Computed values

Q: What does r2SCAN+rVV10 give for RbHgSnTe₃ (space group Cmcm)?
A: The mean Bader basin volume (Rb) is 28.9 Å³, the mean Bader basin volume (Hg) is 26.3 Å³, the mean Bader basin volume (Sn) is 23.1 Å³ and the mean Bader basin volume (Te) is 42.6 Å³.

Q: What does r2SCAN+rVV10 give for C₁₇H₁₂N₂O (space group P-1)?
A: The mean Bader basin volume (C) is 10.5 Å³, the mean Bader basin volume (H) is 6.4 Å³, the mean Bader basin volume (O) is 13.3 Å³ and the mean Bader basin volume (N) is 22.0 Å³.

Task: estimate the r2SCAN+U result for K₃Co₂Cl₂F₅ (space group Imm2).
Answer: mean Bader basin volume (K) 18.0 Å³, mean Bader basin volume (Co) 9.4 Å³, mean Bader basin volume (Cl) 30.5 Å³ and mean Bader basin volume (F) 13.7 Å³

Q: What does DFT (r2SCAN) give for MnAgAuZn (space group F-43m)?
A: The mean Bader basin volume (Mn) is 11.6 Å³, the mean Bader basin volume (Ag) is 17.7 Å³, the mean Bader basin volume (Au) is 21.9 Å³ and the mean Bader basin volume (Zn) is 12.6 Å³.

Task: estimate the r2SCAN+U result for BaCr₂PaO₈ (space group P-1).
Answer: mean Bader basin volume (Ba) 25.4 Å³, mean Bader basin volume (Cr) 8.3 Å³, mean Bader basin volume (Pa) 16.4 Å³ and mean Bader basin volume (O) 18.1 Å³

Q: What does DFT (r2SCAN) give for Rb3BiV2O8 (space group P-3m1)?
A: The mean Bader basin volume (Rb) is 25.6 Å³, the mean Bader basin volume (Bi) is 17.2 Å³, the mean Bader basin volume (V) is 7.6 Å³ and the mean Bader basin volume (O) is 17.7 Å³.

Task: estimate the DFT (r2SCAN) result for Pd₃HgH (space group Pm-3m).
Answer: mean Bader basin volume (Pd) 15.4 Å³, mean Bader basin volume (Hg) 17.8 Å³ and mean Bader basin volume (H) 3.0 Å³

Q: What does r2SCAN+rVV10 give for KAc₂US₆ (space group R3)?
A: The mean Bader basin volume (K) is 20.2 Å³, the mean Bader basin volume (Ac) is 26.6 Å³, the mean Bader basin volume (U) is 18.6 Å³ and the mean Bader basin volume (S) is 34.7 Å³.